According to RPBE on r²SCAN geometries, one impact of a neutral 50 eV Ar atom on Si(100)-(2×1), with one H on each dimer atom (incident at 55° from the normal, on a line that passes 1.74 Å from H 1.4 Å above the top and 0.54 Å from H 1.4 Å above the top, slab at 0 K, at the moment of the greatest force on the projectile) (remark: not checked against measurements; one trajectory, not a mean) has a potential energy (relative to the slab at rest and the projectile far away) of 11.69 eV.
At the DFT-r2SCAN level, one impact of a neutral 50 eV Ar atom on rearranged form of bare β-Si3N4(0001) (incident along the normal, on a line that passes 0.67 Å from N 0.5 Å below the top and 1.64 Å from Si 0.9 Å below the top, slab at 0 K, at the moment of the greatest force on the projectile) (remark: not checked against measurements; one trajectory, not a mean) shows a potential energy (relative to the slab at rest and the projectile far away) of 9.83 eV.